Computed values

RPBE gives ZrCrRu2 in P4/mmm (remark: doubtful: it includes the strain energy of another functional's geometry) a formation energy of -0.16 eV/atom.
PET-MAD-S 1.6 (machine-learned potential) predicts that WGeSi in P4/nmm has a formation energy of -0.08 eV/atom.
MACE-MPA-0 (machine-learned potential) predicts that a sheet of Ti2Sn2S4Te3Se has a formation energy of -0.66 eV/atom.
AM05 gives the Ru-Co-Ni compound RuCo2Ni2 in R-3m, rhombohedral (remark: doubtful: it includes the strain energy of another functional's geometry) a formation energy of 0.13 eV/atom.
PBE+D3 gives BaSrH3NO6 in P-6 a formation energy of -1.70 eV/atom.
rev-vdW-DF2 gives Sc4InAlGa2N8 in P2/m (remark: doubtful: it includes the strain energy of another functional's geometry) a formation energy of -1.16 eV/atom.
PET-OMat-S (machine-learned potential) gives a free-standing 2D crystal of In2Sb2Te5Se a formation energy of -0.22 eV/atom.
DFT (PBEsol) gives α-quartz germanium dioxide a formation energy of -1.63 eV/atom. In the lab, GeO2 (P3221) shows a formation enthalpy of -537.6 kJ/mol (hexagonal).
vdW-DF-cx predicts that stishovite (silica) in P42/mnm, tetragonal (remark: doubtful: it includes the strain energy of another functional's geometry) has a formation energy of -2.86 eV/atom. Experimentally, it has a formation enthalpy of -874.4 kJ/mol (stishovite, 298 K).
DFT-LDA predicts that Sn2PbSi5 in Pm has a formation energy of 0.20 eV/atom.
DFT-LDA gives PbCdSSe in R3m, rhombohedral a formation energy of -0.47 eV/atom.
PBEsol+D3(BJ) predicts that Na2AlGaSi4O12 in C2 (remark: doubtful: it includes the strain energy of another functional's geometry) has a formation energy of -2.67 eV/atom.
r2SCAN+D3(BJ) predicts that NbMoSe4 in Cm has a formation energy of -0.86 eV/atom.
PET-OMAD-S (machine-learned potential) predicts that a sheet of Janus SnSSe in P3m1 (1 layer) (remark: doubtful: it includes the strain energy of another functional's geometry) has a formation energy of -0.37 eV/atom.
DFT-LDA predicts that a free-standing 2D crystal of ordered Zr0.5Ti0.5Se2 in P2/m, monoclinic (1-layer-thick film) (remark: doubtful: it includes the strain energy of another functional's geometry) has a formation energy of -1.16 eV/atom.
PET-OMat-S (machine-learned potential) predicts that In3Al3P3SbAs2 in P31m, trigonal has a formation energy of -0.28 eV/atom.
PET-OMAD-S (machine-learned potential) gives AgGaSeTe in P3m1, trigonal a formation energy of -0.14 eV/atom.
r2SCAN+rVV10 predicts that Ta3NbP4 in C2 (remark: doubtful: it includes the strain energy of another functional's geometry) has a formation energy of -1.05 eV/atom.
DFT-LDA gives B20 nickel monosilicide a formation energy of -0.43 eV/atom. In experiments on NiSi (Pnma), the formation enthalpy is -20.5 kcal/mol, or -0.444 eV/atom (298 K).
PET-OMAD-S (machine-learned potential) gives molybdenum diphosphide in C2/m, monoclinic a formation energy of -0.64 eV/atom.
r2SCAN meta-GGA gives the hafnium titanium vanadium hydride HfTiV4H8 in I-4, tetragonal a formation energy of -0.33 eV/atom.
r2SCAN+rVV10 gives YAl3N4 in Pmmm a formation energy of -1.40 eV/atom.
DFT-LDA predicts that ordered ZnS0.5Se0.5 in Pmc21, orthorhombic has a formation energy of -0.78 eV/atom.
vdW-DF-C09 predicts that the gallium aluminum oxide GaAlO3 in Cm, monoclinic has a formation energy of -2.61 eV/atom.